First-principles data

## Ca1 O4 Y2 (Fd-3m, #227)
PBEsol results
Poisson's ratio (Hill): 0.322
longitudinal wave velocity of the polycrystalline aggregate: 6.548 km s⁻¹
S-wave velocity of the polycrystalline material: 3.358 km s⁻¹
Debye temperature ΘD from the average sound velocity: 449.0 K

## LiNbIrAl (F-43m)
r2SCAN results
Poisson's ratio (Hill): 0.266
longitudinal wave velocity of the polycrystalline aggregate: 5.865 km s⁻¹
S-wave velocity of the polycrystalline material: 3.312 km s⁻¹
Debye temperature ΘD from the average sound velocity: 449.9 K

## KBaSb (F-43m)
r2SCAN results
Poisson's ratio (Hill): 0.289
longitudinal wave velocity of the polycrystalline aggregate: 3.102 km s⁻¹
S-wave velocity of the polycrystalline material: 1.690 km s⁻¹
Debye temperature ΘD from the average sound velocity: 155.8 K

## Cd6 W1 (Fm-3m, #225)
optB88-vdW results
Poisson's ratio (Hill): 0.299
longitudinal wave velocity of the polycrystalline aggregate: 3.855 km s⁻¹
S-wave velocity of the polycrystalline material: 2.063 km s⁻¹
Debye temperature ΘD from the average sound velocity: 246.0 K